First-principles data

ordered Hf0.5Zr0.5O2 (space group Pc, no. 7), Si-O pair (Si(Hf)–O(i)), polar orthorhombic phase, Hf and Zr in alternate (001) planes, charge +2, at a 4-fold site of O, C1 symmetry, atom: the defect's Si, with 4 O as neighbours; r2SCAN meta-GGA; maximum eigenvalue of the atom's 3×3 on-site Hessian block (all other atoms frozen): 46.3 eV/Å²; on-site IFC (intermediate axis, other atoms fixed): 37.1 eV/Å²; on-site force constant along the softest direction (all other atoms fixed): 27.2 eV/Å²
C-type Y2O3, Al-Hf pair (Al(Y)–Hf(Y)), charge -1, C1 symmetry, atom: the defect's Al, with 2 O as neighbours; r2SCAN meta-GGA; maximum eigenvalue of the atom's 3×3 on-site Hessian block (all other atoms frozen): 23.5 eV/Å²; on-site IFC (intermediate axis, other atoms fixed): 13.5 eV/Å²; on-site force constant along the softest direction (all other atoms fixed): 5.36 eV/Å²
zinc-blende CdTe (space group F-43m), Cl on Te's site next to a vacancy of Cd, charge -1, C3v symmetry, atom: the defect's Cl, with 3 Cd as neighbours; r2SCAN meta-GGA; maximum eigenvalue of the atom's 3×3 on-site Hessian block (all other atoms frozen): 2.35 eV/Å²; on-site IFC (intermediate axis, other atoms fixed): 2.33 eV/Å²; on-site force constant along the softest direction (all other atoms fixed): 1.12 eV/Å²
wurtzite GaN (space group P63mc, no. 186), Be-F pair (Be(Ga)–F(i)), charge 0, C1 symmetry, atom: the defect's F, with 1 N and 1 Be as neighbours; r2SCAN meta-GGA; maximum eigenvalue of the atom's 3×3 on-site Hessian block (all other atoms frozen): 23.9 eV/Å²; on-site IFC (intermediate axis, other atoms fixed): 6.25 eV/Å²; on-site force constant along the softest direction (all other atoms fixed): 2.63 eV/Å²
wurtzite AlN (space group P63mc), B on Al's site next to Hf on Al's site, charge +1, C1 symmetry, atom: the defect's B, with 4 N as neighbours; r2SCAN meta-GGA; maximum eigenvalue of the atom's 3×3 on-site Hessian block (all other atoms frozen): 17.1 eV/Å²; on-site IFC (intermediate axis, other atoms fixed): 15.3 eV/Å²; on-site force constant along the softest direction (all other atoms fixed): 13.5 eV/Å²
C (space group Fd-3m), Ge on C's site next to N on C's site, charge 0, Cs symmetry, atom: the defect's N, with 2 C and 1 Ge as neighbours; r2SCAN meta-GGA; maximum eigenvalue of the atom's 3×3 on-site Hessian block (all other atoms frozen): 58.0 eV/Å²; on-site IFC (intermediate axis, other atoms fixed): 49.6 eV/Å²; on-site force constant along the softest direction (all other atoms fixed): 24.6 eV/Å²
corundum (Al2O3), C-Si pair (C(Al)–Si(Al)), charge +1, C3 symmetry, atom: the defect's Si, with 6 O as neighbours; r2SCAN meta-GGA; maximum eigenvalue of the atom's 3×3 on-site Hessian block (all other atoms frozen): 29.2 eV/Å²; on-site IFC (intermediate axis, other atoms fixed): 29.1 eV/Å²; on-site force constant along the softest direction (all other atoms fixed): 23.0 eV/Å²
diamond-cubic Ge (space group Fd-3m), B on Ge's site next to Si on Ge's site, at the measured lattice, charge -1, C3v symmetry, atom: the defect's Si, with 1 B and 3 Ge as neighbours; r2SCAN meta-GGA; maximum eigenvalue of the atom's 3×3 on-site Hessian block (all other atoms frozen): 12.9 eV/Å²; on-site IFC (intermediate axis, other atoms fixed): 11.3 eV/Å²; on-site force constant along the softest direction (all other atoms fixed): 11.3 eV/Å²